Computed values

| crystal | functional | remark | result |
|---|---|---|---|
| Σ27 (552)[1-10] symmetric tilt grain boundary in CsCl-type IrAl | r2SCAN meta-GGA | a lower structure may exist | shortest Al–Al interatomic distance 2.78 Å; d_min(Al-Ir) 2.32 Å; shortest Ir–Ir interatomic distance 2.73 Å |
| the Σ57 (445)[1-10] symmetric tilt grain boundary in CsCl-type NiAl | r2SCAN meta-GGA | - | shortest Al–Al interatomic distance 2.68 Å; d_min(Al-Ni) 2.24 Å; shortest Ni–Ni interatomic distance 2.29 Å |
| Σ11 (441)/(-2-25)[1-10] asymmetric tilt grain boundary in CsCl-type RhAl | r2SCAN meta-GGA | - | shortest Al–Al interatomic distance 2.80 Å; d_min(Al-Rh) 2.31 Å; shortest Rh–Rh interatomic distance 2.55 Å |
| Σ39 (111) twist grain boundary in fcc Al | r2SCAN meta-GGA | - | shortest Al–Al interatomic distance 2.65 Å |
| the Σ11 (332)[1-10] symmetric tilt grain boundary in CsCl-type RuAl | r2SCAN meta-GGA | - | shortest Al–Al interatomic distance 2.51 Å; d_min(Al-Ru) 2.40 Å; shortest Ru–Ru interatomic distance 2.48 Å |